crystal & space group & theory & result \\
\hline
CaInNbO5 & C2/c & r2SCAN & hole effective mass at 11° from the normal to the bc plane 2.2 m_e; hole band mass in a direction inclined at 11° to [001] 4.1 m_e \\
C22H28N6O8Zn & P-1 & r2SCAN+rVV10 & hole effective mass at 3° from the b axis 2.9 m_e; hole effective mass at 11° from the normal to the bc plane 28 m_e \\